Simulation summary

[PBE] ordered CsNiCl1.5I1.5 (Cm, no. 8), spins ferromagnetic: formation energy = -1.00 eV/atom
[HSE06] Ce2 O6 Sn1 (P-3m1, no. 164): calculated band gap = 3.03 eV
[LDA] Pb1 Se1 Sn1 Te1 (R3m, no. 160) (remark: without LO-TO splitting): highest zone-center phonon = 126 cm-1
[PBEsol+D3(BJ)] Ca1 Cd1 O8 S2 (Amm2, no. 38): electron effective mass = 0.49 m_e